PET-MAD-S 1.6 (machine-learned potential) gives KRb2Bi [F-43m] a G_VRH of 4.94 GPa, an E_Hill of 13.02 GPa, a highest Γ-point phonon frequency of the simulation cell of 101.6 1/cm and a Poisson's ratio ν_H in the Hill approximation of 0.317.
PBE predicts that cubic SnSi3Ge4 [P-43m] has a G_VRH of 46.61 GPa, an E_Hill of 112.7 GPa, an excess enthalpy over a mechanical mixture of F-43m SiGe and F-43m SnGe of 41.22 meV/atom, a Poisson's ratio ν_H in the Hill approximation of 0.209, an empirical-model Hv of 7.039 GPa and an aggregate compressional wave velocity V_P of 5.418 km s⁻¹.
SevenNet-l3i5 (machine-learned potential) gives monoclinic Co3Ir6Ag2Cu [Pm] a G_VRH of 64.58 GPa, an E_Hill of 176.8 GPa and a highest Γ-point phonon frequency of the simulation cell of 293.6 1/cm.
PET-OMat-S (machine-learned potential) gives AlInGa6Sb8 [F-43m] a G_VRH of 26.45 GPa, an E_Hill of 65.31 GPa, a highest Γ-point phonon frequency of the simulation cell of 292.0 1/cm, an excess enthalpy over a mechanical mixture of P-43m AlGa3Sb4 and P-43m InGa3Sb4 of 2.492 meV/atom, a Poisson's ratio ν_H in the Hill approximation of 0.235 and an empirical-model Hv of 3.994 GPa.
SevenNet-l3i5 (machine-learned potential) predicts that orthorhombic TiTaAl4 [Amm2] has a G_VRH of 40.21 GPa and an E_Hill of 109.0 GPa.
PBEsol gives InAlGa2As3Sb [Cm] (remark: doubtful) a G_VRH of 32.63 GPa, an E_Hill of 82.77 GPa, a Poisson's ratio ν_H in the Hill approximation of 0.268, an empirical-model Hv of 4.927 GPa, an aggregate compressional wave velocity V_P of 4.497 km s⁻¹ and a polycrystalline shear wave velocity of 2.530 km s⁻¹.
PET-OMAD-S (machine-learned potential) predicts that Ga2Sc3InN6 [Cm] has a G_VRH of 115.8 GPa, an E_Hill of 289.3 GPa, a highest Γ-point phonon frequency of the simulation cell of 672.6 1/cm, a Poisson's ratio ν_H in the Hill approximation of 0.250, an aggregate compressional wave velocity V_P of 7.599 km s⁻¹ and a polycrystalline shear wave velocity of 4.390 km s⁻¹.
WC predicts that trigonal Zn2SeTe [P3m1] has a G_VRH of 23.06 GPa, an E_Hill of 61.72 GPa, a C11 of 95.98 GPa, a C12 of 50.32 GPa, a C13 of 41.50 GPa and a C33 of 113.0 GPa.
MACE-MPA-0 (machine-learned potential) predicts that Mg3CdZn2O6 [Cm] has a G_VRH of 69.47 GPa, an E_Hill of 180.4 GPa, a highest Γ-point phonon frequency of the simulation cell of 528.4 1/cm, an excess enthalpy over a mechanical mixture of C2/m Mg2ZnO3 and C2/m Cd2ZnO3 of 43.84 meV/atom, a Poisson's ratio ν_H in the Hill approximation of 0.298 and an aggregate compressional wave velocity V_P of 6.689 km s⁻¹.
PET-OMat-S (machine-learned potential) predicts that TaNb3Si4C8 [I-4m2] has a G_VRH of 44.06 GPa, an E_Hill of 122.4 GPa, a highest Γ-point phonon frequency of the simulation cell of 705.5 1/cm and an excess enthalpy over a mechanical mixture of P-4m2 NbSiC2 and P-4m2 TaSiC2 of 0.653 meV/atom.
MACE-MPA-0 (machine-learned potential) predicts that In9Al2GaAs12 [Cm] has a G_VRH of 22.26 GPa, an E_Hill of 58.78 GPa, a highest Γ-point phonon frequency of the simulation cell of 324.9 1/cm and an excess enthalpy over a mechanical mixture of R3m In3AlAs4 and R3m In3GaAs4 of -0.449 meV/atom.
SevenNet-0 (machine-learned potential) predicts that orthorhombic AgCu5Sn2 [Pmm2] has a G_VRH of 17.67 GPa, an E_Hill of 50.18 GPa and a Poisson's ratio ν_H in the Hill approximation of 0.420.
SevenNet-0 (machine-learned potential) gives Au2CuSn3 [P-3m1] a G_VRH of 11.98 GPa, an E_Hill of 34.06 GPa, a C11 of 84.92 GPa, a C12 of 69.57 GPa, a C13 of 61.71 GPa and a C33 of 97.10 GPa.
PET-MAD-S 1.6 (machine-learned potential) predicts that monoclinic HgZn3TeSe3 [Cm] has a G_VRH of 21.51 GPa, an E_Hill of 56.79 GPa, a highest Γ-point phonon frequency of the simulation cell of 208.4 1/cm, an excess enthalpy over a mechanical mixture of Cm HgZn3Se4 and Cm HgZn3Te4 of 15.52 meV/atom, a Poisson's ratio ν_H in the Hill approximation of 0.320 and an aggregate compressional wave velocity V_P of 3.642 km s⁻¹.
PET-OMat-S (machine-learned potential) predicts that tetragonal HfWTe8 [P422] has a G_VRH of 14.88 GPa, an E_Hill of 37.62 GPa, a C11 of 56.66 GPa, a C12 of 9.31 GPa, a C13 of 11.20 GPa and a C33 of 63.09 GPa.
SevenNet-l3i5 (machine-learned potential) gives monoclinic Mg2SnSiO6 [Cc] a G_VRH of 46.12 GPa, an E_Hill of 113.5 GPa, a highest Γ-point phonon frequency of the simulation cell of 888.1 1/cm, a Poisson's ratio ν_H in the Hill approximation of 0.230, an aggregate compressional wave velocity V_P of 5.619 km s⁻¹ and a polycrystalline shear wave velocity of 3.327 km s⁻¹.
Stillinger-Weber (force field) gives Hg3ZnSe2TeS [Pm] a G_VRH of 20.21 GPa, an E_Hill of 54.23 GPa, a highest Γ-point phonon frequency of the simulation cell of 383.5 1/cm, an excess enthalpy over a mechanical mixture of Pm Hg3ZnSe2Te2 and Pm Hg3ZnSe2S2 of 11.98 meV/atom, a Poisson's ratio ν_H in the Hill approximation of 0.342 and an aggregate compressional wave velocity V_P of 3.341 km s⁻¹.
revPBE+D3(BJ) gives tetragonal Rb2ClI [P4/mmm] a G_VRH of 8.85 GPa, an E_Hill of 22.37 GPa, a C11 of 37.19 GPa, a C12 of 4.65 GPa and a C13 of 5.67 GPa.
PBEsol predicts that monoclinic W3Ge2Si4 [C2/m] has a G_VRH of 181.9 GPa, an E_Hill of 427.2 GPa, a Poisson's ratio ν_H in the Hill approximation of 0.174, an aggregate compressional wave velocity V_P of 6.549 km s⁻¹, a polycrystalline shear wave velocity of 4.115 km s⁻¹ and a Θ_D (elastic) of 561.0 K.
PET-OMAD-S (machine-learned potential) predicts that trigonal TaTi2Si3C6 [P3m1] has a G_VRH of 83.77 GPa, an E_Hill of 219.0 GPa, a C11 of 341.2 GPa, a C12 of 108.1 GPa, a C13 of 106.4 GPa and a C33 of 380.9 GPa.
MACE-MPA-0 (machine-learned potential) predicts that rhombohedral magnesium zirconium trioxide (MgZrO3) [R-3] has a G_VRH of 68.79 GPa, an E_Hill of 177.2 GPa, a C11 of 262.5 GPa, a C12 of 116.9 GPa, a C13 of 76.57 GPa and a C33 of 208.4 GPa.
PBEsol predicts that rhombohedral Al2NP [R3m] has a G_VRH of 37.01 GPa, an E_Hill of 98.70 GPa, a C11 of 126.4 GPa, a C12 of 54.31 GPa, a C13 of 83.22 GPa and a C33 of 271.9 GPa.
EAM (force field) predicts that fcc nickel has a G_VRH of 83.92 GPa, an E_Hill of 218.1 GPa, a C11 of 241.1 GPa, a C12 of 151.2 GPa, a C44 of 127.3 GPa and a Poisson's ratio ν_H in the Hill approximation of 0.299. In the lab, it shows a shear modulus of 80 GPa, a Young's modulus of 210 GPa (fcc), a C11 of 250 GPa (single crystal, 298 K, demagnetised), a C12 of 150 GPa (rounded values), a C44 of 124.7 GPa (single crystal, 293 K, adiabatic) and a Poisson's ratio of 0.31 (fcc).
GFN1-xTB (tight binding) gives monoclinic Ga3Al4P2As5 [Cm] a G_VRH of 31.77 GPa, an E_Hill of 81.87 GPa, a Poisson's ratio ν_H in the Hill approximation of 0.288 and an empirical-model Hv of 4.798 GPa.
vdW-DF-cx gives tetragonal ZnCdTe2 [P-4m2] a G_VRH of 17.36 GPa, an E_Hill of 46.65 GPa, an excess enthalpy over a mechanical mixture of F-43m CdTe and F-43m ZnTe of 7.103 meV/atom, a Poisson's ratio ν_H in the Hill approximation of 0.344, an aggregate compressional wave velocity V_P of 3.603 km s⁻¹ and a polycrystalline shear wave velocity of 1.757 km s⁻¹.
rigid-ion Morse (force field) gives orthorhombic Sr2Ca2Al6O13 [Fmm2] a G_VRH of 23.55 GPa, an E_Hill of 64.84 GPa, a highest Γ-point phonon frequency of the simulation cell of 849.1 1/cm and an excess enthalpy over a mechanical mixture of I-43m Ca4Al6O13 and I-43m Sr4Al6O13 of 3.294 meV/atom.
PET-MAD-S 1.6 (machine-learned potential) gives orthorhombic CdMg3SeTeS2 [Pmm2] a G_VRH of 18.10 GPa, an E_Hill of 48.37 GPa, a highest Γ-point phonon frequency of the simulation cell of 335.4 1/cm, an excess enthalpy over a mechanical mixture of Pmm2 CdMg3SeTe3 and Pmm2 CdMg3SeS3 of 33.75 meV/atom, a Poisson's ratio ν_H in the Hill approximation of 0.336 and an aggregate compressional wave velocity V_P of 4.546 km s⁻¹.
GFN1-xTB (tight binding) gives monoclinic AlGa7P2As6 [Cm] a G_VRH of 28.53 GPa, an E_Hill of 73.67 GPa, a highest Γ-point phonon frequency of the simulation cell of 359.0 1/cm and an excess enthalpy over a mechanical mixture of Amm2 Ga4PAs3 and Amm2 Al4PAs3 of -13.59 meV/atom.
SevenNet-l3i5 (machine-learned potential) gives rhombohedral AlScO3 [R32] a G_VRH of 95.68 GPa, an E_Hill of 246.8 GPa, a C11 of 351.8 GPa, a C12 of 154.0 GPa, a C13 of 117.2 GPa and a C33 of 295.7 GPa. Experiment gives AlScO3 (perovskite, Pnma) a shear modulus of 140 GPa (isotropic aggregate value).
PET-OMat-S (machine-learned potential) predicts that monoclinic Ga6Al5InAs3Sb9 [Cm] has a G_VRH of 29.02 GPa, an E_Hill of 72.46 GPa, a highest Γ-point phonon frequency of the simulation cell of 316.5 1/cm, an excess enthalpy over a mechanical mixture of R3m Ga2Al2AsSb3 and R3m Ga2In2AsSb3 of -3.263 meV/atom, a Poisson's ratio ν_H in the Hill approximation of 0.248 and an empirical-model Hv of 4.382 GPa.
MACE-MPA-0 (machine-learned potential) predicts that cubic Ti4Pt4SnPb3 [P-43m] has a G_VRH of 37.69 GPa, an E_Hill of 102.2 GPa, a highest Γ-point phonon frequency of the simulation cell of 214.7 1/cm, an excess enthalpy over a mechanical mixture of F-43m TiPtSn and F-43m TiPtPb of -4.474 meV/atom, a Poisson's ratio ν_H in the Hill approximation of 0.356 and an aggregate compressional wave velocity V_P of 3.865 km s⁻¹.
MACE-MPA-0 (machine-learned potential) gives trigonal Ga2Al2N3P [P3m1] a G_VRH of 71.12 GPa, an E_Hill of 181.3 GPa, a C11 of 222.7 GPa, a C12 of 82.65 GPa, a C13 of 81.79 GPa and a C33 of 276.5 GPa.